Computed values

| Crystal | Space group | System | Method | Remark | Result |
|---|---|---|---|---|---|
| Be-substituted wurtzite ZnO (8.33% cation-site substitution) | - | Zn44Be4O48 SQS (one configuration), (0001) film strained biaxially by +2%, homogeneous +P to -P or reverse switching through the layered hexagonal structure | PBEsol | not checked against measurements | ΔEsw (switching barrier) 165.8 meV per formula unit; reaction energy of polarization switching, E_final − E_initial, without dopant rearrangement 0.0 meV per formula unit; switched charge density along c divided by two (Ps) 80.0 μC/cm² |
| uncharged 180° domain wall in an SnS-type monolayer of Sn2SSe (Sn and S above, Sn and Se below) | - | started on a row with an upper metal, two walls per 10 cells | r2SCAN+rVV10 | not checked against measurements; the wall may be at a saddle, and functionals differ widely | wall line energy γDW (negative values indicate a preference for stripes) 59.67 meV/Å; wall width from the steepest gradient between rows 7.9 Å; maximum polar displacement within a domain as a fraction of the single-domain value 1 |
| amorphous In-Ga-Zn oxide (In:Ga:Zn = 5:1:6) | - | O atom (bonded to 4 In; 3.09 Å from the defect) at an O vacancy holding one H (charge +1; as H on metal; the missing O was bonded to 2 In and 2 Zn; nearest metals Zn at 1.7 Å, In at 2.0 Å, In at 2.6 Å, Zn at 2.8 Å and Zn at 3.0 Å) | r²SCAN | such values missed their lab check; a learned potential made the glass; the sign means little, as η is near 1 | nuclear quadrupole coupling constant C_Q of ¹⁷O -1.94 MHz; EFG asymmetry parameter η 0.93 |
| reaction Co(iPr-dad)2* → Co(iPr-dad)* + iPr-dad* on Si-terminated CoSi2(111) precovered with 6.1 H per nm² | - | 1.49 nm² cell, iPr-dad: 1,4-diisopropyl-1,4-diazabutadiene | RPBE//rev-vdW-DF2 | a structure isn't fully relaxed; any barrier to entering the layer is left out | transition-state energy relative to the gas-phase reactant 2.45 eV |
| reaction NiCp(NO)* → Ni(Cp)* + NO* on Ni/Si-terminated NiSi(111) precovered with 2.6 Si per nm² | - | in-plane cell area 1.16 nm² | RPBE//rev-vdW-DF2 | an adsorbed state may be short-lived | activation barrier relative to the adsorbed reactant 0.05 eV |
| one Rh dopant at a first-layer Mo lattice site of the Mo(100) slab | - | - | RPBE on rescaled rev-vdW-DF2 geometries | the same calculation in rev-vdW-DF2 missed its lab check on pure metals | Rh_Mo defect formation energy with chemical potentials from solid Rh and solid Mo -1.16 eV; energy of the impurity at this site relative to the same kind of site 4.6 Å deep (negative means more stable here) -1.52 eV |
| amorphous indium gallium zinc oxide with an atomic ratio of In:Ga:Zn = 3:1:2 | - | Zn atom (bonded to 4 O and 1 H; to 4 O without the defect; 1.90 Å from the defect) at two interstitial H from a split H2 (charge 0; as one H on metal and a hydroxyl; the metals nearest to either H are Zn at 1.6 Å, Zn at 1.9 Å, Ga at 2.3 Å, Zn at 2.5 Å and In at 2.7 Å) | LAK on r2SCAN geometries | such values missed their lab check; a learned potential made the glass; includes a lasting rearrangement of the glass | ⁶⁷Zn NQCC (C_Q) -29.1 MHz |
| monoclinic zirconium oxide | No. 14 | complex formed by carbon replacing oxygen and chlorine replacing oxygen, charge -2, spin 1/2, on the O site with 4 Zr at a mean 2.21 Å and the O site with 3 Zr at a mean 2.09 Å, about C1 symmetry, nucleus: Zr with 7 O at 2.06 to 2.29 Å, 5.55 Å from the atom with the most spin | DD-PBE0 on HSE06 geometries | - | integrated spin magnetization in the atom's Voronoi volume 0.005 electrons |
| gaseous Ga(NMe2)2 | - | name: bis(dimethylamido)gallium | binary-encounter-Bethe (BEB) theory on G0W0 levels//ωB97X-D3(BJ) | not checked against measurements | Maxwellian electron-impact ionization rate coefficient at Te = 2 eV 1e-15 m³/s; Maxwellian electron-impact ionization rate coefficient at Te = 3 eV 6.2e-15 m³/s; Maxwellian electron-impact ionization rate coefficient at Te = 5 eV 3.3e-14 m³/s; Maxwellian electron-impact ionization rate coefficient at Te = 10 eV 1.5e-13 m³/s |
| cubic yttrium(III) oxide | No. 206 | complex formed by fluorine replacing oxygen and zirconium replacing yttrium, charge +1, spin 1/2, on the Y site with 6 O at a mean 2.28 Å, about C1 symmetry, nucleus: O with 4 Y at 2.24 to 2.32 Å, 3.9 Å from the atom with the most spin | HSE06 | - | ¹⁷O A-tensor eigenvalue of smallest magnitude -6.53 MHz; ¹⁷O A-tensor eigenvalue of intermediate magnitude -6.56 MHz; principal component of A(¹⁷O) with the largest absolute value -12.2 MHz; core-polarisation term of the isotropic ¹⁷O HFCC 1.28 MHz |
| the transition state of the gas-phase protolysis TaH3Cp2 + HCl → TaH3CpCl + CpH | - | singlet path | ωB97X-D3(BJ) | - | imaginary frequency magnitude 88 cm-1; Hirshfeld partial charge summed over the first reactant's atoms 0.47 e |
| B at the Cu(111)/Ta2N(0001) coincidence interface (trigonal Ta2N, Ta-terminated) | - | interfacial solute density of one atom per 0.72 nm², 13:9 surface cells in coincidence at 13.9°, Ta2N side strained by -1.2% and -1.2% | r²SCAN | this method missed its lab check; an idealized interface, with no sites tried inside the Ta2N; the conductor would break within itself first | solute-induced change in the work of separation per solute atom in the Rice-Wang model, solute on the Cu side after fracture (negative = embrittling) 1.22 eV; areal change in interface separation energy caused by the solute, solute left on the Cu surface 0.27 J/m^2 |
| the reaction N2H4* → 2 NH2* on Ru(0001) precovered with 2.0 tmm per nm² | - | 1.02 nm² cell, tmm: trimethylenemethane | harmonic transition-state theory on RPBE//rev-vdW-DF2 | any barrier to entering the layer is left out | log10(sr) at 300 °C, with sr the reactive sticking coefficient without blocking by the layer -4.3 |
| S-decorated V_N near the interface between Si3N4 and the polar GaN surfaces | - | 1.2 Å into amorphous Si3N4 from interface 1 (Ga face, (0001), of GaN) | r²SCAN | one site in one model; not checked against measurements | passivation reaction energy (negative if exothermic) exchanging atoms with orthorhombic S8 (Fermi level at mid-gap of GaN) -2.51 eV; passivation reaction energy (negative if exothermic) from H2S, releasing H2 (Fermi level at mid-gap of GaN) -2.23 eV |
| N_Si–H complex near the Si(001)/Si3N4 interface | - | 4.3 Å on the silicon side of interface no. 1 | r²SCAN | one site in one model; a metastable level in HSE06; the same calculation in HSE06 missed its lab check | ε(+2/+1) − E_VBM, Si 0.19 eV |
| rock salt magnesium monoxide | - | complex formed by gallium replacing magnesium and a missing magnesium atom, most favourable atomic arrangement for each defect charge | r²SCAN | not checked against measurements | Ω_rel for q = -1 with EF at the valence-band maximum 0.3 Å3; Ω_rel for q = -1 with EF at the conduction-band minimum -9.5 Å3; (dE_f/dε_∥)_min over orientations, (001) biaxial strain, tension positive, q = -1, EF = E_VBM -10 meV/%; maximum dE_f/dε over defect orientations for biaxial tensile strain in the (001) plane, q = -1, EF at the VBM 6 meV/%; rate of change of the formation energy with uniaxial-stress tensile strain along [110], q = -1, Fermi energy at the valence band edge, lowest value over orientations -5 meV/%; upper limit over orientations of the formation energy vs. tensile strain slope, uniaxial stress along [110], charge -1, Fermi energy at the valence band edge 11 meV/% |